Computed values

| formula | space group | case | method | remark | result |
|---|---|---|---|---|---|
| Au3NbSe4 | P-43m | - | r2SCAN meta-GGA | - | cell volume per atom 27.8 Å3/atom |
| EuPbHfTiO6 | F-43m | - | DFT (PBE) | - | magnetic moment 0.70 μB/atom |
| ordered Mg0.5Zn0.5O | #166 | -2% uniaxial strain along [0001] | PBEsol+D3 | - | E(ε) − E(0) 3.413 meV/atom; uniaxial stress (+ tensile, − compressive) -5.716 GPa |
| TiNbCo6 | #123 | - | SevenNet-0 (machine-learned potential) | without LO-TO splitting | highest-frequency Γ mode without LO–TO splitting 235 1/cm |
| ordered Ga0.75Al0.25N | #166 | +1.5% biaxial strain in the (0001) plane | PET-OMat-S (machine-learned potential) | - | cell volume per atom 9.7 Å3/atom |
| 1T-HfS2 | - | - | rev-vdW-DF2 | - | cell volume per atom 22.0 Å3/atom |
| Sr3HfNb2O9 | #123 | - | CHGNet 0.3.0 (machine-learned potential) | - | K0 147 GPa |
| In3AlP4 | P-43m | +1.2% biaxial strain in the (001) plane | r2SCAN meta-GGA | - | mass per unit volume 4.184 g/cm^3; mean nearest-neighbour distance 2.462 Å; shortest P nearest-neighbour distance 2.404 Å; distance from P to its farthest first-shell neighbor 2.560 Å; strain component in the direction normal to (001) -1.295 % |